RuCu₃ [No. 221] was studied in HSE06, where its computed energy band gap equals 0.0 eV.

Within HSE06, ScCuSi [No. 194] is found to have a computed energy band gap of 0.0 eV.

CuZn3Te4 [P-43m] was studied in HISS, where its computed energy band gap equals 0.0 eV.

Within AM05, Rb2LiZrOF5 [I4mm] is found to have a computed energy band gap of 5.0 eV.